With DFT-r2SCAN, we obtain for EuAcPd4 in F-43m a number of electrons in occupied 5f states per Ac atom of 0.4, a mean energy of the filled actinium 5f states measured from the Fermi level of -2.57 eV, a number of electrons in occupied 4d states per Pd atom of 9.3 and a mean energy of the filled palladium 4d states measured from the Fermi level of -2.89 eV.
With r2SCAN+U, we obtain for UInCl5 in C2/c a number of electrons in occupied 3p states per Cl atom of 5.3 and a centroid of the occupied Cl 3p PDOS (E_VBM = 0) of -2.43 eV.
Calculations on PuCsF4 in Pnma with r2SCAN+U yield a number of electrons in occupied 2p states per F atom of 5.6 and a centroid of the occupied F 2p PDOS (E_VBM = 0) of -5.22 eV.
Calculations on AuPt4Ca in F-43m with DFT-r2SCAN yield a number of electrons in occupied 5d states per Pt atom of 9.1, a mean energy of the filled platinum 5d states measured from the Fermi level of -3.10 eV, a number of electrons in occupied 5d states per Au atom of 9.8 and a mean energy of the filled gold 5d states measured from the Fermi level of -3.63 eV.